Calculated properties

HSE06 run on Sm2Zr2O7 (space group Fd-3m) (remark: 4f levels left out) finished: theoretical least direct gap = 4.88 eV
r²SCAN+rVV10 run on SrIn2PaCl8 (space group Pmmm) finished: electron mass (along b) = 35 m_e